Computed values

Task: estimate the SevenNet-l3i5 (machine-learned potential) result for orthorhombic ordered Hg0.8Zn0.2Se0.8Te0.2 [Imm2, orthorhombic] (remark: without LO-TO splitting).
Answer: highest zone-center phonon frequency 175 cm-1